Calculated properties

## amorphous In-Zn oxide (In:Zn = 5:1), Zn atom (bonded to 4 O; 3.74 Å from the defect) at interstitial H (charge -1; as a hydroxyl; nearest metals In at 2.4 Å, In at 2.7 Å, In at 2.7 Å, In at 2.7 Å and In at 2.8 Å)
HSE06 on r2SCAN geometries results
remark: such values missed their lab check; a learned potential made the glass; it may ionize in a larger cell; metals trap two of the electrons, and in HSE06 such forms are almost never as stable as charge +1
⁶⁷Zn NQCC (C_Q): -26.2 MHz